Computed values

formula, symmetry, method, energy separation ΔE to the next valence band [eV]
Ca4P6N12S, "I-43m, cubic", r²SCAN, 0.00
Pb2SmAl3O8, "Pn-3m, cubic", r²SCAN, 0.00
C13H13NO, "P-1, triclinic", r²SCAN+rVV10, 0.03
AuGe12Si16P3, "P1, triclinic", r²SCAN, 0.03
CsHB2P2O9, "P21/c, monoclinic", r²SCAN, 0.00
K2PrI5, "Pnma, orthorhombic", r²SCAN+rVV10, 0.00
RbTiSeS2, "P-1, triclinic", r²SCAN+rVV10, 0.60
RbLiZnCl4, "P21/m, monoclinic", r²SCAN+rVV10, 0.30
SrCdOSe, P63mc, r²SCAN, 0.00
KTlZrF6, "P-31c, trigonal", r²SCAN, 0.31
β-silver(I) carbonate, -, r²SCAN, 0.31
FrPaO3, "Pm-3m, cubic", r²SCAN, 0.00